Simulation summary

r2SCAN+rVV10 gives NiMg₆Te₂ in P6̄2m, no. 189 a magnetic moment per atom of 0.00 μB per atom.
r2SCAN+rVV10 gives the (011) surface of Hf2Sn in Pnma a specific surface energy of 1.83 J m⁻².
r2SCAN+rVV10 gives a (001) slab of ZnBa₂Se₃ in Pnma, no. 62 a specific surface energy of 0.56 J m⁻².
r2SCAN+rVV10 predicts that InPrSr₂Se₅ in Cmc2₁, no. 36 (remark: 4f moments left out) has a magnetic moment per atom of 0.00 μB per atom.
r2SCAN meta-GGA predicts that Pt₃SrO₆ in Cmmm, no. 65 has a volumetric mass density of 10.33 g cm⁻³, an energy above the convex hull of competing phases of 26 meV atom⁻¹ and an atomisation energy per atom of 4.74 eV per atom.
r2SCAN with spin-orbit coupling gives LaAuSb2 in P4/nmm an E_inv (r2SCAN, negative for inverted bands) of -1.94 eV.
r2SCAN meta-GGA predicts that La₄CO₃ in Cmmm, no. 65 has an electron-phonon resistivity at 300 K of 26.6 μΩ-cm.
r2SCAN meta-GGA predicts that defect chalcopyrite Ga₂ZnTe₄ in I4̄, no. 82 has a volumetric mass density of 5.51 g cm⁻³, an energy above the convex hull of competing phases of -16 meV atom⁻¹ and an atomisation energy per atom of 2.79 eV per atom. As measured, Ga2ZnTe4 (I-4) has a density of 5.67 g/cm³ (defect chalcopyrite, structure assignment uncertain).
r2SCAN meta-GGA predicts that BaMgSbF in P4/nmm has a volumetric mass density of 4.81 g cm⁻³, an energy above the convex hull of competing phases of -29 meV atom⁻¹ and an atomisation energy per atom of 4.00 eV per atom.
Boltzmann equation in r2SCAN gives Mn5O8 in C2/m (remark: without scattering by spins) a κL,max/κL,min at 300 K (r2SCAN, BTE) of 1.77, a r2SCAN BTE phonon thermal conductivity κph in the direction of poorest heat conduction at 300 K of 8.35 W/(m·K) and a Tr(κL)/3 (r2SCAN, T = 300 K) of 12.4 W/(m·K).
Meep, on PBEsol predicts that AlZn₂Sc₃ in Cmmm, no. 65 (gap: HSE06) has a two-pitch best-focus delta of the mask of 12.8 nm and a photomask dense-line image contrast of 91.4 %.
r2SCAN meta-GGA gives Hf3Rh in Cmcm a transport spin polarization (negative if minority spins dominate) of 0.00 %, an ωp,min over all directions of 2.47 eV, a maximum directional plasma frequency ωp,max of 3.26 eV, a product of bulk resistivity and electron mean free path of 15.8 10⁻¹⁶ Ω m², a product of bulk resistivity and mean free path along the most favourable axis of 12.5 10⁻¹⁶ Ω m² and a ρλ along the worst axis of 18.9 10⁻¹⁶ Ω m².
r2SCAN meta-GGA gives Zr₄Si₃Sb₅ in P4̄m2, no. 115 a G of 78 GPa and a tensile modulus of 187 GPa.
r2SCAN meta-GGA predicts that alumotantite (TaAlO₄) has an average sound velocity vm of 4.83 km s⁻¹, a fastest elastic wave speed in any crystal direction of 8.38 km s⁻¹, a minimum sound velocity over all directions of 3.88 km s⁻¹, a polycrystalline acoustic impedance of 58.3 MRayl and a minimum lattice thermal conductivity at 300 K (Cahill model) of 1.48 W/(m·K).
HSE06 hybrid DFT gives Ti₃Sc₄O₁₂ in P1̄, no. 2 a theoretical energy band gap of 4.53 eV.
r2SCAN meta-GGA predicts that a (103) slab of Mn₂YGe₂ in I4/mmm, no. 139 has a work function of 3.92 eV.